Simulation summary

DFT (LDA) gives a substitutional Sb impurity at the Te site in ordered Cd₀.₅Hg₀.₅Se₀.₇₅Te₀.₂₅ (R3m) (1 in 4) (remark: doubtful: the moment doesn't fit the electron count, so bands are partly filled on this k-mesh) a theoretical energy gap between occupied and unoccupied states of 0.000 eV. DFT-HSE06 predicts that a substitutional Ti impurity at the Sc site (site 1 of 2) in Sc₂Se₃ (C2/c) (1 in 12) has a theoretical energy gap between occupied and unoccupied states of 1.394 eV, a total spin magnetic moment of the cell of 1 μB and a highest spin moment of any atom of 0.875 μB.